Task: estimate the harmonic transition-state theory on rev-vdW-DF2 result for the reaction MoO2(C2H5)I* → MoO2I* + C2H5* on Mo(110) (remark: this method missed its lab check on barriers; a bond is so stretched that an adsorbate may be little more than its pieces).
Answer: log10 of the backward rate constant in site⁻¹ s⁻¹ at 300 °C and unit coverages 4.5

Task: estimate the r²SCAN result for cubic copper [Fm-3m] ((111)[11-2] shear with a fixed superimposed hydrostatic pressure of 4 GPa, other stresses relaxed to their hydrostatic values, stress and strain in excess of the hydrostatic preload).
Answer: relative volume change at 15.8% shear strain 0.3 % and relative volume change at 17.5% shear strain 0.3 %

Q: What does r²SCAN give for a freestanding 1.31-nm-thick (100)-oriented thin film of cubic cobalt monosilicide [P213] (24 atomic planes, top and bottom Co/Si-terminated and truncated 0.87 Å above the next Co/Si plane) (remark: magnetic here, unlike the bulk, perhaps spuriously; functionals differ widely on its moments)?
A: The density of states at the Fermi level is 0.342 states/(eV atom).

Task: estimate the HSE result for interstitial Ti in monoclinic HfO2 [P21/c] (net spin 0 μB at charge +2 and 1 μB at charge +1) (remark: the spin is unsure; a lower electronic state was found; such values missed their lab check).
Answer: relaxation energy in charge state +2, from the equilibrium geometry of charge state +1 0.86 eV, Huang–Rhys factor in charge state +2, starting from the geometry of charge state +1 19, energy of the effective phonon mode at charge +2, 1D configuration coordinate for the +2/+1 transition 37 meV, relaxation energy in charge state +1, from the equilibrium geometry of charge state +2 0.85 eV, Huang–Rhys factor in charge state +1, starting from the geometry of charge state +2 19 and energy of the effective phonon mode at charge +1, 1D configuration coordinate for the +2/+1 transition 36 meV

Task: estimate the r²SCAN result for an O atom (bonded to 2 Ga and 1 Zn; 3.63 Å from the defect) at interstitial H (charge -1; as a hydroxyl; nearest metals Ga at 2.2 Å, Ga at 2.3 Å, Ga at 2.6 Å, Zn at 2.7 Å and Ga at 2.8 Å) in non-crystalline InGaZnO4 formed by cooling at 270 kelvin per picosecond (remark: not checked against measurements; a learned potential made the glass; metals trap two of the electrons, and in HSE06 such forms are almost never as stable as charge +1; includes a lasting rearrangement of the glass; without the cell's charged background, about 0.2 eV higher per unit of positive charge; with the core hole its sign may differ).
Answer: initial-state O 1s core-level binding energy shift relative to the O average in the defect-free film 0.12 eV and ΔEB(O 1s, initial state) with respect to the same site in the defect-free cell 0.36 eV

Task: estimate the HSE result for O_N in orthorhombic disilicon dinitride oxide [Cmc21] (charge -2, spin 1/2, about C1 symmetry, nucleus: Si with 1 O at 1.71 Å and 2 N at 1.78 to 1.82 Å, 2.58 Å from the atom with the most spin) (remark: this charge is never the stable one).
Answer: site spin magnetisation (Voronoi-cell integration) 0.178 electrons, s-projected spin magnetization within the atom's PAW sphere -0.012 electrons, l = 1 component of the spin population in the atom's PAW sphere 0.032 electrons and d contribution to the site's PAW-sphere spin magnetisation 0.037 electrons

Q: What does r2SCAN-D4//ωB97X-D3(BJ) give for Si(SiCl3)Cl(g) dissociating to SiCl(g) and SiCl3(g) (remark: not checked against measurements)?
A: The bond dissociation energy at 0 K is 2.34 eV.

Task: estimate the PW6B95-D3(BJ)//ωB97X-D3(BJ) result for vapor-phase SiH2 insertion into a bond of NbBr5 producing Nb(SiH2Br)Br4 (remark: the same calculation in ωB97M-V missed its lab check on transition metals' reaction enthalpies; the bond is only partly broken in the product).
Answer: enthalpy of reaction at 298 K -244.3 kJ/mol

Q: What does a collision-limit estimate on ωB97M(2)//PBE0-D3(BJ) give for the gas-phase reaction ZrCp2Cl2 → ZrCpCl2 + Cp (remark: not checked against measurements)?
A: The log10 k∞ (s⁻¹), upper bound, 200 °C is -21.2, the log10 k∞ (s⁻¹), upper bound, 300 °C is -13.8 and the log10 k∞ (s⁻¹), upper bound, 400 °C is -8.7.

Task: estimate the r2SCAN+rVV10 result for (Er, Ta) co-doped anatase TiO2 (1 Er_Ti + 1 Ta_Ti in 8 f.u.) (most stable arrangement identified, P1 cell fully relaxed at 0 GPa, ideal anatase axis convention with a ≤ b) (remark: not checked against measurements).
Answer: unit cell parameter a 3.788 angstrom, b lattice parameter 3.842 angstrom, c-axis lattice constant 10.027 angstrom, V_cell/Z 36.48 Å3 and maximum deviation of the cell angles from 90° 0.3 deg

Task: estimate the PBE0-D3(BJ)//ωB97X-D3(BJ) result for Sb(SiH3)3(g) dissociating to Sb(SiH3)2(g) and SiH3(g) (remark: not checked against measurements).
Answer: bond dissociation energy at 0 K 2.53 eV

Q: What does ωB97M-V//ωB97X-D3(BJ) give for the gas-phase dissociative electron attachment e⁻ + InMe2(OMe) → InMe(OMe)⁻ + CH3 (remark: not checked against measurements)?
A: The thermochemical threshold at 0 K is 0.94 eV.

Task: estimate the HSE06+rVV10 on r2SCAN+rVV10 geometries result for single W atom on defective monolayer h-BN (free-standing, single N vacancy) (remark: the same calculation in r2SCAN+rVV10 missed its lab check).
Answer: Eb at the lowest-energy site, relative to the free atom (positive = bound) 4.73 eV, ΔETS for atom permeation, referenced to the gas-phase atom -1.98 eV, ΔE at the most stable site, relative to an adatom on the defect-free sheet -4.40 eV and saddle-point energy for permeation through the sheet, relative to an adatom on the pristine sheet -1.65 eV

Task: estimate the RPBE result for interfacial Cu in the Ir(111)/Ti-TiN(111) coincidence interface (Ti-terminated TiN) (one impurity atom per 1.02 nm², near-coincidence match of 16:13 surface cells, in-plane rotation 13.9°, misfit accommodated by straining TiN 0.8% and 0.8%) (remark: not checked against measurements; an idealized interface, with no sites tried inside the TiN).
Answer: impurity segregation energy from substitutional solution in bulk iridium, energetically most favourable site (negative if bound) -0.24 eV

Task: estimate the HSE06 on r2SCAN geometries result for the 12 In atoms in amorphous 1:1:4 indium-gallium-zinc oxide (defect-free, melt-quenched sample 1) (remark: such values missed their lab check, which had only other elements; a learned potential made the glass).
Answer: ¹¹⁵In C_Q magnitude averaged over all sites 206 MHz and mean absolute value of C_Q (e²qQ/h) for ¹¹⁵In in the 9 InO5 polyhedra 214 MHz

Q: What does LAK on r2SCAN geometries give for an O atom (bonded to 2 In and 1 Ga; to 2 In, 1 Ga and 1 Zn without the defect; 2.47 Å from the defect) at an O vacancy holding one H (charge -1; as H on metal; the missing O was bonded to 3 In and 1 Ga; nearest metals Ga at 2.0 Å, In at 2.3 Å, In at 2.3 Å, In at 2.8 Å and Zn at 3.5 Å) in amorphous In-Ga-Zn oxide (In:Ga:Zn = 3:2:1) (remark: such values missed their lab check; a learned potential made the glass; it may ionize in a larger cell; metals trap two of the electrons, and in HSE06 such forms are almost never as stable as charge +1; includes a lasting rearrangement of the glass)?
A: The ¹⁷O NMR quadrupolar coupling parameter C_Q is 4.69 MHz.